Computed values

- intermetallic MoRu4Al3 (Fmmm, orthorhombic): r2SCAN meta-GGA volume 13.7 A^3/atom
- intermetallic VMnIrNi (Pmmm, orthorhombic): WC (remark: doubtful) average DOS within approximately ±0.2 eV of the Fermi level 0.791 states/eV per atom, mean Fermi speed 3.249 10⁵ m/s, spin polarization near EF 2.66 %, largest single-site spin moment (m_max) 1.896 μ_B, spin-orbit-induced magnetic anisotropy energy (positive for an easy axis) -0.338 meV atom⁻¹, magnetocrystalline anisotropy energy density (positive for an easy axis) -4.458 MJ/m³